Relaxed structures from a DFT study of Mo(CO)6 adsorbed on GaN(0001), with NH2 on three in four of the top Ga atoms and NH3 on the rest

They can include metastable forms and reference structures, such as a clean host or a free molecule. Learned potentials proposed many of the starting structures, and made any amorphous part.

A slab (C6Ga48H36MoN60O6), relaxed in r2SCAN+rVV10 with the first 57 atoms held:
157
Lattice="11.0056 0 0 -5.5028 9.5311 0 0 0 33" pbc="T T F"
H 1.828 0.011 5
H -0.904 1.588 5
H 1.828 3.165 5
H 7.331 3.188 5
H 4.598 4.766 5
H 7.33 6.342 5
H 1.827 6.365 5
H -0.904 7.942 5
H 1.828 9.52 5
N 7.339 0.003 6.02
N 4.586 1.588 5.954
N 10.085 1.588 6.02
N 1.836 3.18 6.02
N 7.339 3.174 6.02
N -0.917 4.766 5.954
N 4.582 4.766 6.02
N -3.667 6.357 6.02
N 1.836 6.351 6.02
N -0.921 7.942 6.02
N 4.586 7.943 5.954
N -3.667 9.528 6.02
Ga 3.708 0.068 6.603
Ga 0.917 1.588 6.64
Ga 6.341 1.589 6.604
Ga 3.708 3.109 6.603
Ga -1.795 3.245 6.604
Ga 0.839 4.766 6.603
Ga 6.42 4.766 6.64
Ga -1.795 6.286 6.603
Ga 3.708 6.422 6.603
Ga 0.917 7.943 6.64
Ga 6.342 7.943 6.603
Ga 3.708 9.463 6.604
N 3.668 0 8.56
N 9.171 0 8.56
N 0.917 1.589 8.56
N 6.42 1.589 8.56
N -1.834 3.177 8.56
N 3.668 3.177 8.56
N 0.917 4.766 8.56
N 6.42 4.766 8.56
N -1.834 6.354 8.56
N 3.668 6.354 8.56
N -4.586 7.943 8.56
N 0.917 7.943 8.56
Ga 1.834 0 9.198
Ga 7.337 0 9.198
Ga -0.917 1.589 9.198
Ga 4.586 1.589 9.198
Ga 1.834 3.177 9.198
Ga 7.337 3.177 9.198
Ga -0.917 4.766 9.198
Ga 4.586 4.766 9.198
Ga -3.668 6.354 9.198
Ga 1.834 6.354 9.198
Ga -0.917 7.943 9.198
Ga 4.586 7.943 9.198
N 1.835 0.004 11.144
N -0.912 1.586 11.137
N 4.586 1.587 11.146
N 1.83 3.172 11.137
N 7.336 3.183 11.137
N -0.919 4.767 11.146
N 4.591 4.765 11.137
N 1.831 6.36 11.137
N 7.333 6.354 11.144
N -0.915 7.94 11.144
N 4.587 7.944 11.147
N 1.829 9.528 11.137
Ga 9.164 0.005 11.781
Ga 0.916 1.588 11.804
Ga 6.427 1.593 11.781
Ga 3.664 3.182 11.778
Ga 9.17 3.169 11.781
Ga 0.923 4.767 11.778
Ga 6.42 4.766 11.804
Ga 3.666 6.348 11.778
Ga -1.84 6.357 11.791
Ga -4.582 7.947 11.791
Ga 0.916 7.944 11.804
Ga -1.834 9.526 11.791
N 9.155 0.007 13.722
N 0.916 1.587 13.744
N 6.431 1.599 13.723
N 3.661 3.186 13.716
N 9.173 3.162 13.722
N 0.926 4.769 13.716
N 6.42 4.767 13.744
N 3.664 6.345 13.716
N -1.846 6.351 13.744
N 0.915 7.944 13.744
N -4.584 7.954 13.744
N -1.827 9.524 13.744
Ga 4.59 1.602 14.284
Ga -0.911 4.755 14.283
Ga 4.571 7.942 14.282
Ga 1.843 0.014 14.406
Ga 7.323 0.003 14.398
Ga 10.092 1.577 14.398
Ga 1.829 3.18 14.395
Ga 7.344 3.188 14.398
Ga 4.585 4.762 14.395
Ga 1.837 6.357 14.395
Ga 7.319 6.356 14.406
Ga -0.911 7.928 14.406
N 7.183 0.073 16.313
N 1.982 0.167 16.307
N 10.102 1.422 16.313
N 4.649 1.69 16.272
N 1.746 3.209 16.311
N 7.473 3.274 16.314
N -0.865 4.658 16.27
N 4.599 4.679 16.313
N 1.9 6.416 16.312
N 7.117 6.4 16.307
N -0.848 7.73 16.306
N 4.465 7.951 16.269
H 4.692 2.691 16.541
H -0.02 4.12 16.54
H 3.576 7.489 16.539
H 5.491 1.177 16.583
H 1.849 2.232 16.596
H -1.731 4.185 16.581
H 5.396 5.255 16.596
H 1 6.817 16.593
H 4.488 8.938 16.58
H 8.048 0.439 16.705
H 3.795 1.277 16.654
H -0.066 1.867 16.678
H 9.35 1.983 16.704
H 7.361 2.342 16.704
H 2.593 3.642 16.673
H 6.67 3.779 16.679
H 3.803 5.199 16.674
H 1.849 5.468 16.677
H -0.795 5.604 16.654
H -3.666 7.301 16.713
H 5.248 7.418 16.653
H -1.74 7.465 16.706
H 1.64 8.657 16.68
H -2.857 9.052 16.715
H 1.114 0.096 16.826
H 7.614 5.688 16.831
H -0.491 8.521 16.831
O 3.21 2.168 19.043
O 0.148 5.697 19.041
O 4.736 6.587 19.043
C 3.021 3.137 19.617
C 1.081 5.378 19.617
C 3.992 5.939 19.616
Mo 2.698 4.819 20.756
C 4.277 4.273 21.949
C 2.386 6.46 21.948
C 1.434 3.728 21.95
O 0.735 3.124 22.619
O 5.151 3.973 22.618
O 2.214 7.369 22.616

A slab (C6Ga48H36MoN60O6), relaxed in r2SCAN+rVV10 with the first 57 atoms held:
157
Lattice="11.0056 0 0 -5.5028 9.5311 0 0 0 33" pbc="T T F"
H 1.828 0.011 5
H -0.904 1.588 5
H 1.828 3.165 5
H 7.331 3.188 5
H 4.598 4.766 5
H 7.33 6.342 5
H 1.827 6.365 5
H -0.904 7.942 5
H 1.828 9.52 5
N 7.339 0.003 6.02
N 4.586 1.588 5.954
N 10.085 1.588 6.02
N 1.836 3.18 6.02
N 7.339 3.174 6.02
N -0.917 4.766 5.954
N 4.582 4.766 6.02
N -3.667 6.357 6.02
N 1.836 6.351 6.02
N -0.921 7.942 6.02
N 4.586 7.943 5.954
N -3.667 9.528 6.02
Ga 3.708 0.068 6.603
Ga 0.917 1.588 6.64
Ga 6.341 1.589 6.604
Ga 3.708 3.109 6.603
Ga -1.795 3.245 6.604
Ga 0.839 4.766 6.603
Ga 6.42 4.766 6.64
Ga -1.795 6.286 6.603
Ga 3.708 6.422 6.603
Ga 0.917 7.943 6.64
Ga 6.342 7.943 6.603
Ga 3.708 9.463 6.604
N 3.668 0 8.56
N 9.171 0 8.56
N 0.917 1.589 8.56
N 6.42 1.589 8.56
N -1.834 3.177 8.56
N 3.668 3.177 8.56
N 0.917 4.766 8.56
N 6.42 4.766 8.56
N -1.834 6.354 8.56
N 3.668 6.354 8.56
N -4.586 7.943 8.56
N 0.917 7.943 8.56
Ga 1.834 0 9.198
Ga 7.337 0 9.198
Ga -0.917 1.589 9.198
Ga 4.586 1.589 9.198
Ga 1.834 3.177 9.198
Ga 7.337 3.177 9.198
Ga -0.917 4.766 9.198
Ga 4.586 4.766 9.198
Ga -3.668 6.354 9.198
Ga 1.834 6.354 9.198
Ga -0.917 7.943 9.198
Ga 4.586 7.943 9.198
N 1.835 0.003 11.144
N -0.912 1.586 11.138
N 4.586 1.586 11.147
N 1.83 3.172 11.137
N 7.337 3.183 11.138
N -0.919 4.766 11.146
N 4.592 4.765 11.136
N 1.832 6.36 11.137
N 7.334 6.353 11.145
N -0.915 7.939 11.145
N 4.587 7.944 11.147
N 1.829 9.528 11.137
Ga 9.164 0.005 11.781
Ga 0.917 1.587 11.804
Ga 6.427 1.593 11.782
Ga 3.665 3.182 11.777
Ga 9.171 3.169 11.783
Ga 0.923 4.767 11.777
Ga 6.421 4.766 11.805
Ga 3.667 6.348 11.777
Ga -1.839 6.355 11.792
Ga -4.581 7.946 11.792
Ga 0.916 7.944 11.803
Ga -1.834 9.525 11.792
N 9.155 0.006 13.722
N 0.917 1.585 13.743
N 6.432 1.6 13.723
N 3.663 3.186 13.715
N 9.175 3.162 13.724
N 0.927 4.767 13.715
N 6.42 4.766 13.745
N -1.844 6.349 13.747
N 3.666 6.344 13.715
N 0.915 7.944 13.743
N -4.584 7.953 13.746
N -1.826 9.523 13.745
Ga 4.592 1.601 14.282
Ga -0.907 4.753 14.289
Ga 4.571 7.942 14.282
Ga 1.844 0.014 14.408
Ga 7.323 0.003 14.4
Ga 10.093 1.576 14.4
Ga 1.832 3.178 14.391
Ga 7.346 3.188 14.399
Ga 4.585 4.762 14.397
Ga 1.837 6.356 14.391
Ga 7.32 6.355 14.405
Ga -0.91 7.926 14.406
N 7.172 0.074 16.312
N 1.982 0.16 16.312
N 10.1 1.419 16.314
N 4.634 1.692 16.271
N 1.735 3.192 16.302
N 7.472 3.284 16.312
N -0.847 4.66 16.281
N 4.604 4.685 16.318
N 1.904 6.428 16.305
N 7.12 6.387 16.307
N -0.852 7.727 16.309
N 4.458 7.951 16.27
H 4.675 2.692 16.54
H -0.001 4.115 16.543
H 3.566 7.487 16.533
H 5.473 1.182 16.592
H 3.774 1.275 16.638
H 1.846 2.216 16.585
H -1.713 4.192 16.596
H 5.402 5.269 16.585
H 1.007 6.83 16.589
H 4.48 8.938 16.582
H 8.026 0.455 16.711
H -0.071 1.869 16.681
H 9.345 1.976 16.703
H 7.362 2.357 16.716
H 2.554 3.646 16.696
H 6.664 3.786 16.67
H 3.806 5.201 16.681
H 1.863 5.489 16.692
H -0.772 5.609 16.656
H -3.676 7.284 16.727
H 5.242 7.422 16.656
H -1.75 7.471 16.702
H 1.642 8.659 16.681
H -2.864 9.03 16.708
H 1.113 0.085 16.829
H 7.624 5.672 16.819
H -0.494 8.52 16.83
O 5.761 2.637 19.041
O 5.665 7.273 19.144
O 1.685 4.882 19.166
C 5.265 3.461 19.655
C 2.671 4.886 19.739
C 5.203 6.408 19.731
Mo 4.401 4.89 20.856
C 3.617 3.391 22.02
C 6.091 4.892 22.019
C 3.554 6.286 22.101
O 3.184 2.558 22.67
O 7.03 4.893 22.669
O 3.082 7.059 22.796

A slab (C6Ga48H36MoN60O6), relaxed in r2SCAN+rVV10 with the first 57 atoms held:
157
Lattice="11.0056 0 0 -5.5028 9.5311 0 0 0 33" pbc="T T F"
H 1.828 0.011 5
H -0.904 1.588 5
H 1.828 3.165 5
H 7.331 3.188 5
H 4.598 4.766 5
H 7.33 6.342 5
H 1.827 6.365 5
H -0.904 7.942 5
H 1.828 9.52 5
N 7.339 0.003 6.02
N 4.586 1.588 5.954
N 10.085 1.588 6.02
N 1.836 3.18 6.02
N 7.339 3.174 6.02
N -0.917 4.766 5.954
N 4.582 4.766 6.02
N -3.667 6.357 6.02
N 1.836 6.351 6.02
N -0.921 7.942 6.02
N 4.586 7.943 5.954
N -3.667 9.528 6.02
Ga 3.708 0.068 6.603
Ga 0.917 1.588 6.64
Ga 6.341 1.589 6.604
Ga 3.708 3.109 6.603
Ga -1.795 3.245 6.604
Ga 0.839 4.766 6.603
Ga 6.42 4.766 6.64
Ga -1.795 6.286 6.603
Ga 3.708 6.422 6.603
Ga 0.917 7.943 6.64
Ga 6.342 7.943 6.603
Ga 3.708 9.463 6.604
N 3.668 0 8.56
N 9.171 0 8.56
N 0.917 1.589 8.56
N 6.42 1.589 8.56
N -1.834 3.177 8.56
N 3.668 3.177 8.56
N 0.917 4.766 8.56
N 6.42 4.766 8.56
N -1.834 6.354 8.56
N 3.668 6.354 8.56
N -4.586 7.943 8.56
N 0.917 7.943 8.56
Ga 1.834 0 9.198
Ga 7.337 0 9.198
Ga -0.917 1.589 9.198
Ga 4.586 1.589 9.198
Ga 1.834 3.177 9.198
Ga 7.337 3.177 9.198
Ga -0.917 4.766 9.198
Ga 4.586 4.766 9.198
Ga -3.668 6.354 9.198
Ga 1.834 6.354 9.198
Ga -0.917 7.943 9.198
Ga 4.586 7.943 9.198
N 1.836 0.003 11.144
N -0.912 1.585 11.137
N 4.586 1.586 11.147
N 1.83 3.172 11.136
N 7.337 3.183 11.137
N -0.919 4.766 11.146
N 4.592 4.765 11.136
N 1.832 6.36 11.136
N 7.334 6.354 11.144
N -0.915 7.94 11.145
N 4.587 7.944 11.146
N 1.829 9.528 11.137
Ga 9.164 0.005 11.782
Ga 0.917 1.587 11.804
Ga 6.427 1.592 11.782
Ga 3.664 3.182 11.777
Ga 9.171 3.168 11.781
Ga 0.924 4.767 11.777
Ga 6.421 4.766 11.803
Ga 3.666 6.348 11.776
Ga -1.84 6.355 11.79
Ga -4.581 7.947 11.79
Ga 0.917 7.944 11.803
Ga -1.833 9.526 11.792
N 9.155 0.005 13.723
N 0.918 1.586 13.743
N 6.431 1.599 13.724
N 3.662 3.186 13.714
N 9.174 3.16 13.721
N 0.928 4.768 13.715
N 6.422 4.767 13.743
N -1.845 6.349 13.743
N 3.665 6.345 13.714
N 0.917 7.943 13.743
N -4.582 7.954 13.743
N -1.825 9.523 13.747
Ga 4.59 1.603 14.286
Ga -0.909 4.752 14.283
Ga 4.573 7.942 14.281
Ga 1.845 0.013 14.408
Ga 7.322 0.003 14.4
Ga 10.094 1.576 14.399
Ga 1.832 3.179 14.394
Ga 7.346 3.188 14.398
Ga 4.585 4.763 14.392
Ga 1.839 6.356 14.394
Ga 7.32 6.356 14.404
Ga -0.909 7.923 14.401
N 7.183 0.064 16.318
N 1.976 0.169 16.308
N 10.104 1.416 16.311
N 4.642 1.71 16.274
N 1.73 3.199 16.305
N 7.475 3.275 16.313
N -0.865 4.658 16.27
N 4.62 4.674 16.306
N 1.896 6.432 16.311
N 7.124 6.408 16.307
N -0.838 7.734 16.307
N 4.475 7.938 16.269
H 4.689 2.717 16.53
H -0.019 4.12 16.541
H 3.586 7.477 16.539
H 5.479 1.199 16.597
H 1.839 2.222 16.588
H -1.73 4.184 16.579
H 5.411 5.26 16.586
H -0.798 5.604 16.649
H 0.986 6.82 16.578
H 5.263 7.402 16.64
H 4.5 8.921 16.588
H 8.048 0.435 16.704
H 3.787 1.303 16.66
H -0.071 1.87 16.68
H 9.345 1.965 16.707
H 7.371 2.342 16.704
H 2.547 3.65 16.706
H 6.667 3.772 16.678
H 3.818 5.16 16.698
H 1.865 5.492 16.698
H -3.648 7.314 16.697
H -1.742 7.519 16.709
H 1.666 8.639 16.665
H -2.851 9.079 16.735
H 1.109 0.101 16.83
H 7.628 5.699 16.827
H -0.471 8.547 16.789
O 4.338 0.071 19.009
O 0.429 5.303 19.054
O 3.422 8.84 19.057
C 2.501 8.514 19.648
C -0.41 9.006 19.628
C 0.604 6.26 19.651
Mo 0.894 7.942 20.796
C 6.68 0.072 21.97
C 2.174 6.873 21.999
C -0.679 7.377 21.989
O 6.837 0.994 22.624
O 2.882 6.279 22.668
O -1.552 7.065 22.654

A slab (C6Ga48H36MoN60O6), relaxed in r2SCAN+rVV10 with the first 57 atoms held:
157
Lattice="11.0056 0 0 -5.5028 9.5311 0 0 0 33" pbc="T T F"
H 1.828 0.011 5
H -0.904 1.588 5
H 1.828 3.165 5
H 7.331 3.188 5
H 4.598 4.766 5
H 7.33 6.342 5
H 1.827 6.365 5
H -0.904 7.942 5
H 1.828 9.52 5
N 7.339 0.003 6.02
N 4.586 1.588 5.954
N 10.085 1.588 6.02
N 1.836 3.18 6.02
N 7.339 3.174 6.02
N -0.917 4.766 5.954
N 4.582 4.766 6.02
N -3.667 6.357 6.02
N 1.836 6.351 6.02
N -0.921 7.942 6.02
N 4.586 7.943 5.954
N -3.667 9.528 6.02
Ga 3.708 0.068 6.603
Ga 0.917 1.588 6.64
Ga 6.341 1.589 6.604
Ga 3.708 3.109 6.603
Ga -1.795 3.245 6.604
Ga 0.839 4.766 6.603
Ga 6.42 4.766 6.64
Ga -1.795 6.286 6.603
Ga 3.708 6.422 6.603
Ga 0.917 7.943 6.64
Ga 6.342 7.943 6.603
Ga 3.708 9.463 6.604
N 3.668 0 8.56
N 9.171 0 8.56
N 0.917 1.589 8.56
N 6.42 1.589 8.56
N -1.834 3.177 8.56
N 3.668 3.177 8.56
N 0.917 4.766 8.56
N 6.42 4.766 8.56
N -1.834 6.354 8.56
N 3.668 6.354 8.56
N -4.586 7.943 8.56
N 0.917 7.943 8.56
Ga 1.834 0 9.198
Ga 7.337 0 9.198
Ga -0.917 1.589 9.198
Ga 4.586 1.589 9.198
Ga 1.834 3.177 9.198
Ga 7.337 3.177 9.198
Ga -0.917 4.766 9.198
Ga 4.586 4.766 9.198
Ga -3.668 6.354 9.198
Ga 1.834 6.354 9.198
Ga -0.917 7.943 9.198
Ga 4.586 7.943 9.198
N 1.836 0.004 11.145
N -0.912 1.587 11.137
N 4.586 1.587 11.146
N 1.83 3.172 11.136
N 7.337 3.184 11.137
N -0.92 4.767 11.146
N 4.593 4.766 11.136
N 1.831 6.361 11.136
N 7.334 6.355 11.145
N -0.915 7.94 11.145
N 4.588 7.945 11.146
N 1.829 9.529 11.137
Ga 9.164 0.005 11.781
Ga 0.916 1.588 11.803
Ga 6.428 1.593 11.781
Ga 3.664 3.183 11.775
Ga 9.171 3.169 11.781
Ga 0.923 4.767 11.776
Ga 6.421 4.766 11.804
Ga 3.666 6.349 11.776
Ga -1.84 6.357 11.793
Ga -4.581 7.947 11.792
Ga 0.916 7.944 11.804
Ga -1.833 9.526 11.792
N 9.155 0.007 13.721
N 0.917 1.587 13.743
N 6.433 1.601 13.721
N 3.662 3.187 13.712
N 9.174 3.162 13.722
N 0.927 4.768 13.713
N 6.422 4.768 13.744
N 3.664 6.346 13.712
N -1.846 6.351 13.748
N 0.914 7.945 13.744
N -4.584 7.956 13.747
N -1.825 9.525 13.746
Ga 4.593 1.605 14.282
Ga -0.908 4.753 14.285
Ga 4.569 7.943 14.283
Ga 1.845 0.017 14.405
Ga 7.323 0.004 14.4
Ga 10.093 1.577 14.399
Ga 1.833 3.18 14.392
Ga 7.346 3.189 14.4
Ga 4.584 4.764 14.392
Ga 1.836 6.356 14.392
Ga 7.318 6.357 14.407
Ga -0.909 7.928 14.407
N 7.179 0.077 16.312
N 1.982 0.166 16.312
N 10.104 1.415 16.312
N 4.644 1.71 16.267
N 1.74 3.199 16.305
N 7.481 3.277 16.313
N -0.845 4.654 16.271
N 4.614 4.675 16.305
N 1.897 6.427 16.305
N 7.12 6.401 16.313
N -0.849 7.738 16.314
N 4.452 7.936 16.269
H 4.689 2.715 16.527
H 0.003 4.112 16.53
H 3.558 7.474 16.528
H 5.481 1.198 16.59
H 3.789 1.3 16.647
H 1.844 2.221 16.587
H -1.708 4.185 16.593
H 5.41 5.254 16.587
H 0.997 6.827 16.585
H 4.478 8.917 16.591
H 8.042 0.444 16.705
H -0.065 1.86 16.681
H 9.352 1.974 16.706
H 7.37 2.346 16.705
H 2.568 3.642 16.694
H 6.678 3.781 16.682
H 3.817 5.171 16.694
H 1.866 5.489 16.695
H -0.772 5.598 16.656
H -3.653 7.305 16.706
H 5.233 7.399 16.651
H -1.746 7.477 16.707
H 1.638 8.662 16.681
H -2.859 9.038 16.703
H 1.107 0.075 16.817
H 7.637 5.692 16.823
H -0.5 8.542 16.825
O 4.579 0.45 19.089
O -2.001 5.548 19.076
O 5.653 8.679 19.057
C -2.281 6.46 19.703
C -4.422 8.461 19.682
C -1.602 9.299 19.705
Mo -2.784 8.081 20.857
C 2.212 0.166 22.023
C -3.94 6.859 22.04
C -1.166 7.715 22.073
O 1.927 1.064 22.667
O 6.428 6.179 22.697
O -0.27 7.519 22.751

A slab (C6Ga48H36MoN60O6), relaxed in r2SCAN+rVV10 with the first 57 atoms held:
157
Lattice="11.0056 0 0 -5.5028 9.5311 0 0 0 33" pbc="T T F"
H 1.828 0.011 5
H -0.904 1.588 5
H 1.828 3.165 5
H 7.331 3.188 5
H 4.598 4.766 5
H 7.33 6.342 5
H 1.827 6.365 5
H -0.904 7.942 5
H 1.828 9.52 5
N 7.339 0.003 6.02
N 4.586 1.588 5.954
N 10.085 1.588 6.02
N 1.836 3.18 6.02
N 7.339 3.174 6.02
N -0.917 4.766 5.954
N 4.582 4.766 6.02
N -3.667 6.357 6.02
N 1.836 6.351 6.02
N -0.921 7.942 6.02
N 4.586 7.943 5.954
N -3.667 9.528 6.02
Ga 3.708 0.068 6.603
Ga 0.917 1.588 6.64
Ga 6.341 1.589 6.604
Ga 3.708 3.109 6.603
Ga -1.795 3.245 6.604
Ga 0.839 4.766 6.603
Ga 6.42 4.766 6.64
Ga -1.795 6.286 6.603
Ga 3.708 6.422 6.603
Ga 0.917 7.943 6.64
Ga 6.342 7.943 6.603
Ga 3.708 9.463 6.604
N 3.668 0 8.56
N 9.171 0 8.56
N 0.917 1.589 8.56
N 6.42 1.589 8.56
N -1.834 3.177 8.56
N 3.668 3.177 8.56
N 0.917 4.766 8.56
N 6.42 4.766 8.56
N -1.834 6.354 8.56
N 3.668 6.354 8.56
N -4.586 7.943 8.56
N 0.917 7.943 8.56
Ga 1.834 0 9.198
Ga 7.337 0 9.198
Ga -0.917 1.589 9.198
Ga 4.586 1.589 9.198
Ga 1.834 3.177 9.198
Ga 7.337 3.177 9.198
Ga -0.917 4.766 9.198
Ga 4.586 4.766 9.198
Ga -3.668 6.354 9.198
Ga 1.834 6.354 9.198
Ga -0.917 7.943 9.198
Ga 4.586 7.943 9.198
N 1.84 0.003 11.147
N 4.585 1.584 11.149
N 10.088 1.587 11.13
N 1.835 3.178 11.133
N 7.335 3.182 11.135
N -0.921 4.769 11.15
N 4.595 4.764 11.134
N -3.665 6.352 11.141
N 1.827 6.36 11.141
N 4.584 7.944 11.139
N 1.829 9.524 11.14
N -0.913 7.944 11.152
Ga 9.166 0.004 11.783
Ga 0.911 1.595 11.785
Ga 6.428 1.59 11.783
Ga 3.67 3.182 11.781
Ga 9.168 3.169 11.778
Ga 0.921 4.764 11.784
Ga 6.424 4.768 11.803
Ga 3.667 6.347 11.772
Ga -1.837 6.361 11.797
Ga 0.918 7.943 11.815
Ga 6.42 7.94 11.777
Ga -1.831 9.528 11.802
N 9.164 0.007 13.721
N 0.909 1.599 13.709
N 6.433 1.593 13.717
N 3.673 3.183 13.718
N 9.169 3.165 13.715
N 0.92 4.756 13.729
N 6.429 4.773 13.739
N 3.663 6.342 13.701
N 6.413 7.936 13.717
N -1.836 6.367 13.763
N 0.91 7.942 13.771
N -1.831 9.524 13.784
Ga 4.601 1.607 14.314
Ga -0.915 4.752 14.286
Ga 4.567 7.937 14.287
Ga 1.798 0 14.353
Ga 7.34 0.005 14.415
Ga -0.909 1.587 14.4
Ga 1.844 3.165 14.385
Ga 7.341 3.186 14.389
Ga 4.592 4.771 14.392
Ga 1.842 6.344 14.4
Ga 7.319 6.36 14.421
Ga -0.911 7.937 14.403
N 1.784 0.068 16.244
N 7.234 0.138 16.309
N 10.049 1.465 16.305
N 4.805 1.704 16.284
N 2.046 2.99 16.259
N 7.489 3.301 16.297
N -1.056 4.717 16.27
N 4.682 4.674 16.298
N 2.008 6.321 16.288
N 7.16 6.483 16.313
O -0.653 7.637 16.335
N 4.477 7.881 16.265
H 1.834 1.073 16.464
H 5.698 1.216 16.521
H 4.851 2.711 16.529
H -1.972 4.239 16.486
H 3.614 7.354 16.522
H 2.883 3.421 16.633
H 5.459 5.268 16.589
H 1.963 5.357 16.61
H -1.03 5.667 16.642
H 5.307 7.383 16.619
H 4.425 8.836 16.637
H 8.141 0.355 16.713
H -0.057 1.609 16.744
H 9.413 2.122 16.741
H 7.471 2.365 16.699
H 6.664 3.747 16.686
H -0.314 4.193 16.718
H 3.877 5.128 16.721
H 1.2 6.764 16.713
H -3.361 7.293 16.684
H 1.427 8.808 16.747
H -4.56 9.239 16.675
H 4.055 1.278 16.817
H 7.52 5.686 16.826
H 1.306 3.191 16.915
H -2.534 9.13 17.105
C -0.841 7.942 17.605
N -1.777 8.845 17.837
O 0.795 4.058 18.815
H -1.981 9.034 18.806
C 0.535 5.177 18.977
O 3.056 8.073 18.982
C 1.982 7.696 19.143
Mo 0.087 7.048 19.532
O -2.918 6.024 19.849
C -1.838 6.404 19.784
C -0.215 8.851 20.479
O 5.178 0.283 21.089
C 0.644 6.398 21.349
O 0.947 6.022 22.391
